Simulation summary

We ran optB88-vdW on a Ba atom occupying a Lu lattice site in LiLuC<sub>2</sub>O<sub>6</sub> (space group R-3) (substituted fraction x = 1/4) (remark: doubtful: it includes the strain energy of another functional's geometry) and found that its substitution energy is 3.41 eV.

When a Nb atom occupying a Zn lattice site in zinc telluride ZnTe (space group F-43m) (substituted fraction x = 1/16) is calculated with r2SCAN+D3(BJ), the substitution energy is 2.74 eV.

We ran r2SCAN+SOC on Ir substituting for Ti in cubic TiS2 (space group Fd-3m) (1 in 16) and found that its substitution energy is 3.62 eV.

We ran HSE06 hybrid DFT on a Ce atom occupying a Zr lattice site in AlB2-type ZrB<sub>2</sub> (substituted fraction x = 1/8) and found that its substitution energy is 2.34 eV.

We ran HSE06+D3(BJ) on a Sn atom occupying a Sb lattice site (site 2 of 5) in BiSb<sub>5</sub>S<sub>2</sub>Te<sub>7</sub> (space group P1) (substituted fraction x = 1/10) (remark: doubtful: it includes the strain energy of another functional's geometry) and found that its substitution energy is -0.18 eV.

When a S atom occupying a Se lattice site (site 1 of 4) in MgCd<sub>3</sub>Se<sub>2</sub>Te<sub>2</sub> (space group P3m1) (substituted fraction x = 1/12) is calculated with WC (remark: doubtful: it includes the strain energy of another functional's geometry), the substitution energy is -0.11 eV.

We ran rev-vdW-DF2 on a Sn atom occupying a P lattice site in GaBPSb (space group P3m1) (substituted fraction x = 1/9) (remark: doubtful: it includes the strain energy of another functional's geometry) and found that its substitution energy is 1.94 eV.

When an As atom occupying a Si lattice site (site 2 of 3) in cobalt silicide CoSi<sub>4</sub> (space group P3<sub>1</sub>21) (substituted fraction x = 1/24) is calculated with PET-MAD-S 1.6 (machine-learned potential), the substitution energy is 0.30 eV.

When an As atom occupying a Si lattice site (6-fold site) in niobium silicide Nb<sub>10</sub>Si<sub>7</sub> (space group P-31m) (substituted fraction x = 1/14) is calculated with mBEEF (remark: doubtful: it includes the strain energy of another functional's geometry), the substitution energy is -0.25 eV.

We ran DFT (PBEsol) on Li substituting for In in antiperovskite Sc3InN (space group Pm-3m) (1 in 8) and found that its substitution energy is 2.39 eV.

We ran r2SCAN+D3(BJ) on an As atom occupying a P lattice site in NaHgPO<sub>4</sub> (space group Cmcm) (substituted fraction x = 1/4) and found that its substitution energy is 4.05 eV.

We ran r2SCAN+rVV10 on a Ni atom occupying a Rh lattice site in calcium rhodium phosphide Ca<sub>2</sub>Rh<sub>3</sub>P (space group R-3m) (substituted fraction x = 1/12) and found that its substitution energy is 0.58 eV.

We ran vdW-DF-C09 on Ge substituting for Ta in Ba2BiTaO6 (space group C2/m) (1 in 4) (remark: doubtful: it includes the strain energy of another functional's geometry) and found that its substitution energy is 6.58 eV.

When a Sb atom occupying a Te lattice site (site 3 of 4) in NbMo<sub>2</sub>Se<sub>2</sub>Te<sub>4</sub> (space group P3m1) (substituted fraction x = 1/16) is calculated with HSE06 hybrid DFT (remark: doubtful: it includes the strain energy of another functional's geometry), the substitution energy is 1.30 eV.

When a Mg atom occupying an In lattice site (6-fold site) in intermetallic Sr<sub>2</sub>In (space group P31m) (substituted fraction x = 1/9) is calculated with MACE-MPA-0 (machine-learned potential) (remark: doubtful: it relaxed to a cell whose proportions differ from the given one's by over 8%), the substitution energy is 1.09 eV.

We ran r2SCAN meta-GGA on Ge substituting for Si (4-fold site) in Sr2MgPd4Si3 (space group P-4m2) (1 in 12) and found that its substitution energy is -0.13 eV.

We ran DFT-LDA on a Ga atom occupying a Zn lattice site (site 1 of 3) in cadmium zinc selenide CdZn<sub>5</sub>Se<sub>6</sub> (space group C222) (substituted fraction x = 1/10) (remark: doubtful: it includes the strain energy of another functional's geometry) and found that its substitution energy is 1.15 eV.

When a Sn atom occupying an In lattice site in InAl<sub>4</sub>AsSb<sub>4</sub> (space group R3m) (substituted fraction x = 1/4) is calculated with SOGGA11 (remark: doubtful: it includes the strain energy of another functional's geometry), the substitution energy is 0.41 eV.

We ran N12 on an Ir atom occupying a Rh lattice site in intermetallic RhSn<sub>2</sub> (space group I4/mcm) (substituted fraction x = 1/8) and found that its substitution energy is 0.53 eV.

When a Hg atom occupying an In lattice site in indium gallium nitride In<sub>6</sub>GaN<sub>7</sub> (space group R-3) (substituted fraction x = 1/12) is calculated with DFT (PBEsol), the substitution energy is 2.74 eV.

When an As atom occupying a Bi lattice site in intermetallic Pt<sub>5</sub>GaBi (space group P4/mmm) (substituted fraction x = 1/4) is calculated with TM, the substitution energy is -0.14 eV.

When a Sn atom occupying an Al lattice site (5-fold site) in intermetallic BaAuAl<sub>6</sub> (space group P4/mmm) (substituted fraction x = 1/24) is calculated with r2SCAN meta-GGA, the substitution energy is -0.18 eV.

We ran r2SCAN+SOC on a Si atom occupying a N lattice site in In<sub>5</sub>N<sub>2</sub>As<sub>3</sub> (space group Cm) (substituted fraction x = 1/6) (remark: doubtful: it includes the strain energy of another functional's geometry) and found that its substitution energy is 0.75 eV.

We ran DFT (PBEsol) on a P atom occupying a S lattice site in Cs<sub>2</sub>TaSI<sub>5</sub> (space group I4mm) (substituted fraction x = 1/4) and found that its substitution energy is 2.76 eV.